Simulation summary

When interstitial Fe (Fe_i) in beta-silicon nitride (M_tot = 2 μ_B at q = 0, M_tot = 3 μ_B at q = -1, metastable state at q = -1) is calculated with DD-r2SCAN + one-dimensional multiphonon theory with HSE06 coupling (remark: other routes probably dominate; such values missed their lab check badly, and real capture can be far faster), the direct multiphonon electron capture cross-section at room temperature, charge state 0 is 2e-16 cm².
We ran r2SCAN-D4//rev-vdW-DF2 on Ru(acac)3(s) (crystalline molecular solid, P21/c, 4 formula units per primitive unit cell, crystallographic disorder removed in the model) (remark: the same calculation in rev-vdW-DF2 missed its lab check on differences between like compounds; melting and decomposition are ignored; this method overstates metal-organics' vapor pressures, on average over tenfold; the crystal's vibrations may need more k-points) and found that its log10(p_vap/Pa) at 25 °C is -4.2, its log10(p_vap/Pa) at 100 °C is 0.5, its log10(p_vap/Pa) at 150 °C is 2.6, its log10(p_vap/Pa) at 200 °C is 4.3 and its equilibrium sublimation temperature at p = 1 Torr is 410 K.